Computed values

r2SCAN+rVV10 gives a substrate-free ZrO₂ film 5 cation layers thick, cut parallel to the (101) plane of the tetragonal P42/nmc crystal (4 O replaced with 4 NH per face per 45 Å² surface unit cell, indices based on a 3.6 × 3.6 × 5.2 Å unit cell) (remark: not checked against measurements; sensitive to the arrangement of H) a mean bond length of O bound to 4 cations (at the face with the lower vacuum level) of 2.21 Å and a mean Bader charge of O bound to 4 cations (at the face with the lower vacuum level) of -1.36 e.